| Crystal | Space group | System | Theory | Remark | Result |
|---|---|---|---|---|---|
| NaYbS2 | R-3m, rhombohedral | using the NaYbSe2 cell parameters | GGA-PBEsol | without LO-TO splitting | highest Γ-point phonon frequency 253 cm^-1 |
| Hf2VC3 | C2/m, monoclinic | - | PET-OMAD-S (machine-learned potential) | - | volume per atom 11.1 Å^3/atom |